DFT results

With PBEsol ΔSCF on r²SCAN+rVV10 geometries, we obtain for a C atom (in C9H15Pt; bonded to 3 H and Pt; 4.0 Å above the adsorbate-free surface's top heavy atom; one of 2 alike) of the adsorbed product of the step Pt(MeCp)Me3 → C9H15Pt* + H* (Pt(MeCp)Me3 dissociates at a C-H bond of the ring's methyl) on Ir(111)-(2×2) with 0.25 ML of O in fcc sites (at a coverage of 0.98/nm²) (remark: not checked against measurements; the product may have lower forms; a charge-transfer final state, so the main line may lie higher) a C 1s XPS chemical shift vs. C bonded to 3 H and Pt in gas-phase (MeCp)PtMe3 (adsorbate-free surface work function added) of 0.34 eV.
Calculations on a C atom (in a molecule with no bond to the surface; bonded to 3 H and C; 0.7 Å below the adsorbate-free surface's top heavy atom; one of 2 alike) of intact adsorbed (3-aminopropyl)triethoxysilane on amorphous SiO2 with 4.1 OH groups/nm² (at a coverage of 0.69/nm²) with PBEsol ΔSCF on r²SCAN+rVV10 geometries (remark: not checked against measurements; one small patch, and a learned potential made the glass; the surface is metastable, as it has a lower form) yield a core-level C 1s binding-energy shift (relative to C bonded to 3 H and C in gaseous APTES) of -0.21 eV.
Calculations on a C atom (in C2H6N; bonded to 3 H and N; C-N 1.46 Å) of reacted W(NtBu)2(NMe2)2 (split into C10H24N3W (on Al and N) and C2H6N (on Al)) on pristine AlN(10-10) (at a coverage of 0.59/nm²) with r²SCAN ΔSCF on r²SCAN+rVV10 geometries (remark: not checked against measurements; other products may be lower) yield a core-level C 1s binding-energy shift relative to C bonded to 3 H and N in gaseous W(NtBu)2(NMe2)2 of -1.05 eV, an initial-state part of the C 1s shift (relative to C bonded to 3 H and N in gaseous W(NtBu)2(NMe2)2) of -0.04 eV and a final-state (screening) part of the C 1s shift (relative to C bonded to 3 H and N in gaseous W(NtBu)2(NMe2)2) of -1.01 eV.
With r²SCAN ΔSCF on r²SCAN+rVV10 geometries, we obtain for a C atom (bonded to 3 H and N; one of 8 alike) of intact adsorbed Hf(NMe2)4 on F-terminated monoclinic HfO2(001) (7.6 bridging F/nm²) (at a coverage of 0.95/nm²) (remark: not checked against measurements; one of several forms of this termination; the surface is metastable, as it has a lower form) a C 1s core-level shift (CLS) vs. C bonded to 3 H and N in gas-phase TDMAH, averaged over 8 such atoms of -0.12 eV, an initial-state C 1s chemical shift relative to C bonded to 3 H and N in gaseous Hf(NMe2)4, averaged over 8 such sites of 0.96 eV and a C 1s CLS final-state contribution (ref. C bonded to 3 H and N, gaseous Hf(NMe2)4, mean over 8 such atoms) of -1.08 eV.
With PBEsol ΔSCF on r²SCAN+rVV10 geometries, we obtain for a C atom (bonded to H, 2 C and Hf; one of 10 alike) of intact adsorbed HfCp2Cl2 on adsorbate-free Co(0001) (at a coverage of 1.19/nm²) (remark: not checked against measurements; the hole is probably overscreened in this small cell; a charge-transfer final state, so the main line may lie higher) a core-level C 1s binding-energy shift (relative to C bonded to H, 2 C and Hf in gaseous HfCp2Cl2, after adding the adsorbate-free surface's work function) of -0.43 eV.
With PBEsol ΔSCF on r²SCAN+rVV10 geometries, we obtain for a C atom (bonded to 3 H and N; one of 8 alike) of intact adsorbed Hf(NMe2)4 on β-Si3N4(10-10) surface with 4.5 NH2 and 4.5 NH groups per nm² (at a coverage of 0.76/nm²) (remark: not checked against measurements) a C 1s core-level shift (CLS) vs. C bonded to 3 H and N in gas-phase TDMAH, averaged over 8 such atoms of -1.91 eV.
With r²SCAN ΔSCF on r²SCAN+rVV10 geometries, we obtain for a C atom (bonded to 3 H and Pt; C-Pt 2.05 Å) of intact adsorbed Pt(MeCp)Me3 on bare Si(100), with buckled dimers (p(2×2)) (coverage 0.85 per nm²) (remark: not checked against measurements; partly dissociated, with a bond stretched by over 18%; at best metastable, as a reacted form is lower) a core-level C 1s binding-energy shift (relative to C bonded to 3 H and Pt in gaseous Pt(MeCp)Me3) of -0.56 eV, an initial-state part of the C 1s shift (relative to C bonded to 3 H and Pt in gaseous Pt(MeCp)Me3) of 1.09 eV and a final-state (screening) part of the C 1s shift (relative to C bonded to 3 H and Pt in gaseous Pt(MeCp)Me3) of -1.65 eV.
Calculations on the (F_C + Al_Si) complex in 4H-SiC (P63mc) (4H polytype, charge 0, on the C site with 4 Si at 1.89 Å and the Si site with 4 C at 1.89 to 1.90 Å, atom: C with 3 Si at 1.85 to 1.86 Å and 1 Al at 1.93 Å, 1.9 Å from the defect) with HSE06 ΔSCF on r²SCAN geometries (remark: such values missed their lab check) yield a C 1s binding energy shift with respect to the corresponding site in the pristine bulk of -0.63 eV and a ΔEB(C 1s) relative to the perfect-crystal C site average of -0.60 eV.
Calculations on a C atom (in C4H12N2Ti; bonded to 3 H and N; C-N 1.45 Å) of the adsorbed product of the step Ti(NMe2)3* → Ti(NMe2)2* + NMe2* (earlier: Ti(NMe2)4 dissociates at its bond to NMe2) on adsorbate-free Cu(111) (at a coverage of 1.14/nm²) with RPBE ΔSCF on r²SCAN+rVV10 geometries (remark: not checked against measurements; the product may have lower forms) yield a core-level C 1s binding-energy shift (relative to C bonded to 3 H and N in gaseous Ti(NMe2)4, a mean over 8 such atoms, after adding the adsorbate-free surface's work function) of -0.20 eV.
Calculations on a C atom (in C6H18N3O3Ti; bonded to 3 H and N; one of 5 alike) of the adsorbed product of the step O-Ti(NMe2)3* + O3 → O-Ti(NMe2)2(NMeCH2-OOOH)* (earlier: Ti(NMe2)4 binds at O-H and loses NMe2 as HNMe2) on hydroxylated anatase TiO2 (001) facet with 4.7 singly coordinated OH groups per nm² (at a coverage of 0.78/nm²) with HSE06 ΔSCF on r²SCAN+rVV10 geometries (remark: not checked against measurements; the real surface's full reconstruction is left out; the product may have lower forms) yield a C 1s core-level shift vs. C bonded to 3 H and N in gas-phase Ti(NMe2)4, averaged over 8 such atoms of 0.14 eV.
Calculations on a C atom (in a molecule with no bond to the surface; bonded to 3 C and Pt) of intact adsorbed Pt(MeCp)Me3 on pristine NiAl(110) (at a coverage of 1.08/nm²) with PBEsol ΔSCF on r²SCAN+rVV10 geometries (remark: not checked against measurements; a charge-transfer final state, so the main line may lie higher) yield a core-level C 1s binding-energy shift (relative to C bonded to 3 C and Pt in gaseous Pt(MeCp)Me3, after adding the adsorbate-free surface's work function) of -0.75 eV.
With RPBE ΔSCF on r²SCAN+rVV10 geometries, we obtain for a C atom (bonded to 3 C and N; one of 2 alike) of intact adsorbed Mo(NtBu)2(NMe2)2 on Ru(0001), with a quarter layer of O in hcp hollows (2×2) (coverage 0.57 per nm²) (remark: not checked against measurements) a core-level C 1s binding-energy shift (relative to C bonded to N and 3 C in gaseous Mo(NtBu)2(NMe2)2, after adding the adsorbate-free surface's work function) of -0.18 eV.
With HSE06 ΔSCF on r²SCAN+rVV10 geometries, we obtain for a C atom (in C2H5O; bonded to 3 H and C) of reacted EtOH (split into C2H5O (on C) and H (on C)) on clean diamond(100) in the symmetric-dimer (2×1) structure (at a coverage of 0.99/nm²) (remark: not checked against measurements; other products may be lower) a ΔBE C 1s (ref. C bonded to 3 H and C in gas-phase EtOH) of -0.38 eV.
Calculations on a C atom (bonded to H, O and 2 C) of intact adsorbed AlMe2(OiPr) on adsorbate-free W(110) (at a coverage of 0.88/nm²) with RPBE ΔSCF on r²SCAN+rVV10 geometries (remark: not checked against measurements; at best metastable, as a reacted form is lower) yield a core-level C 1s binding-energy shift (relative to C bonded to H, O and 2 C in gaseous AlMe2(OiPr), after adding the adsorbate-free surface's work function) of -0.90 eV.
With PBEsol ΔSCF on r²SCAN+rVV10 geometries, we obtain for a C atom (in a molecule with no bond to the surface; bonded to O and Ru; one of 3 alike) of intact adsorbed tricarbonyl(1,3-cyclohexadiene)ruthenium on amorphous Al2O3 with 7.2 OH per nm² (coverage 0.90 per nm²) (remark: not checked against measurements; one small patch, and a learned potential made the glass; the surface is metastable, as it has a lower form) a core-level C 1s binding-energy shift (relative to C bonded to O and Ru in gaseous Ru(chd)(CO)3) of -0.32 eV.
Calculations on a C atom (in C2H5; bonded to 3 H and C) of the adsorbed product of the step ZnEt2 → ZnEt* + Et* on bare w-ZnO(10-10) (at a coverage of 0.75/nm²) with r²SCAN ΔSCF on r²SCAN+rVV10 geometries (remark: not checked against measurements; the product may have lower forms) yield a ΔBE(C 1s) relative to the C bonded to 3 H and C in gaseous diethylzinc of -1.01 eV, an initial-state part of the C 1s shift (relative to C bonded to 3 H and C in gaseous ZnEt2) of 0.46 eV and a final-state (screening) component of the C 1s core-level shift relative to C bonded to 3 H and one C neighbour in gaseous diethylzinc of -1.47 eV.